Computed values

Within r2SCAN meta-GGA, Li2B (space group R-3m) (on the lattice of Mg2B) is found to have a calculated band gap of 0.00 eV.
orthorhombic Ti3TaIr2 intermetallic (space group Cmmm) was studied in HSE06 hybrid DFT, where its calculated band gap equals 0.00 eV.
Within HSE06 hybrid DFT, fluorite calcium fluoride is found to have a calculated band gap of 9.40 eV. In experiments on it, the band gap is 12.0 eV (298 K).
monoclinic barium rhenium hydride Ba2ReH7 (space group Cm) (under biaxial strain of -1.6% in the (001) plane) was studied in HSE06 hybrid DFT, where its calculated band gap equals 2.41 eV.
PrOF (space group P4/nmm) was studied in HSE06 hybrid DFT (remark: doubtful), where its calculated band gap equals 2.77 eV.
Within HSE06 hybrid DFT, Pb5Au2O8 (space group I4/mmm) is found to have a calculated band gap of 0.63 eV.
cubic tungsten iridium germanide WIrGe (space group F-43m) was studied in HSE06 hybrid DFT, where its calculated band gap equals 0.00 eV.
Within DFT-LDA, cubic titanium manganese rhodium germanide TiMnRhGe (space group F-43m) (lattice fixed to that of TiMnRhSn) (remark: doubtful: so small a gap may close between the k-points) is found to have a calculated band gap of 0.06 eV.